Calculated properties

| Formula | Symmetry | Case | Method | Remark | Result |
|---|---|---|---|---|---|
| BaNb2O3(AsO4)2 | R-3m | - | DFT-r2SCAN | - | enthalpy of formation -2.34 eV/atom |
| Ba3Si2As4 | C2/c | - | AMSET (on r2SCAN's bands) | - | electron mobility μ_n in the solar cell 31.0 cm2/V·s; hole mobility (μ_h) of the cell's absorber 3.9 cm2/V·s |
| Zr2Mn3Ni | P63/mmc | double counting: fixed, bands: pbesol, kelvin: 600 | PBEsol+DMFT at 600 K with a fixed double counting, paramagnetic | - | calculated paramagnetic-phase band gap from dynamical mean-field theory 0.0 eV; largest long-lived local moment of the paramagnet along a single axis from dynamical mean-field theory 2.34 Bohr magnetons; maximum DMFT instantaneous local moment √⟨m_z²⟩ 2.95 Bohr magnetons |
| Co1 Ga1 Mn1 | P3̄m1 | - | DFT-r2SCAN | - | net magnetic moment μ 0.00 Bohr magnetons per atom |
| vacancy-ordered double perovskite Cs₂TeCl₆ | Fm3̄m | - | r2SCAN+rVV10 | - | enthalpy of formation -1.61 eV/atom |
| Ca1 Cl4 Rb2 | I4/mmm | - | AFQMC on cohesion (with the RPA's size correction) | - | AFQMC cohesive energy 3.734 eV/atom; relative correlation contribution to the cohesive energy 23 % |
| rock-salt SnSe (100) surface | Fm3̄m | - | r2SCAN+rVV10 | - | γ_surf 0.34 J m-2 |
| XA-type Fe₂CoSi | - | - | the RPA on formation and cohesion (on r2SCAN's orbitals) | from ferromagnetic hcp Co | energy of formation from the elements within the RPA -0.292 eV/atom |